Calculated properties

compound & space group & system & method & result \\
\hline
Y2Rh2Al & Immm & - & r2SCAN & mean formation energy of a set of vacancies 1.86 eV \\
Sc4S5 & I4/m & (001) surface & r2SCAN & specific surface energy 0.54 J m-2 \\
orthorhombic Pd$_{2}$Tl(210) surface & Pnma, #62 & - & RPBE & RPBE adsorption energy of H -0.35 eV; RPBE-calculated adsorption energy E$_{ads}$ for OH 0.73 eV; ΔE_H* − ΔE_OH* from RPBE -1.09 eV \\
tetragonal Sr$_{2}$LaPt & P4/nmm, #129 & - & r2SCAN & magnetic moment 0.00 μB per atom \\